Computed values

Crystal & Symmetry & Case & Method & Remark & Result \\
\hline
tetragonal CeMn₂Ge₂ & I4/mmm & - & r²SCAN & - & volumetric mass density 6.90 g cm⁻³; decomposition energy (negative if stable) -137 meV atom⁻¹; cohesion energy 4.24 eV per atom; N(E_F) 0.43 per eV per atom \\
HfO2: polar orthorhombic HfO2 with 1 N added and 3 O removed, in charge state −1, structure acccff & - & - & our DFT code (PBEsol) & - & energy relative to the starting structure -0.30 eV \\
Al2SeS & R3m & - & optB88-vdW & - & V/N 24 Å³/atom \\
(111)-oriented germanium with a mixed monolayer (⅓ H, ⅔ CH₃) under an applied strain of +0.5% & - & - & VASP (PBE) & counted from the hydrogen-terminated face & surface stress increment -0.0915 N/m \\
trigonal Cd₂OF₂ & P-3m1 & - & r²SCAN+rVV10 & - & calculated energy gap 1.4 eV \\
rhombohedral NaYO₂ & R-3m & - & r²SCAN & - & volumetric mass density 4.34 g cm⁻³; decomposition energy (negative if stable) 10 meV atom⁻¹; cohesion energy 5.76 eV per atom \\
trigonal CdBrCl & P3m1 & - & r²SCAN+rVV10 & - & volumetric mass density 4.73 g cm⁻³; decomposition energy (negative if stable) 7 meV atom⁻¹; cohesion energy 2.61 eV per atom \\
monoclinic Sr₃PO₄N & C2/m & - & r²SCAN & - & volumetric mass density 4.81 g cm⁻³; decomposition energy (negative if stable) 26 meV atom⁻¹; cohesion energy 5.46 eV per atom \\
cubic SrPtBe & P2₁3 & - & r²SCAN+rVV10 & - & V/N 21 Å³/atom \\
GaAs with 2×10¹³ cm⁻³ Zn at +0.3% strain & - & - & VASP (PBEsol) & the next with an even envelope & energy separation to the next level 9.84 meV \\
monoclinic Zr₄Te₃ & C2/m & (101)-oriented surface & r²SCAN+rVV10 & - & work function φ 3.8 eV \\
orthorhombic K₄Li₂BiSb & Amm2 & - & HSE06+D3 & - & ΔH_f -0.5 eV per atom \\